Simulation summary

| crystal | space group | functional | result |
|---|---|---|---|
| CoO3Ti | #161 | r²SCAN+U | maximum altermagnetic spin splitting 0.18 eV; E(lowest non-altermagnetic order) − E(lowest altermagnetic order) 3.6 meV per magnetic atom |
| F6IK | #146 | HSE06 | calculated band gap 5.88 eV |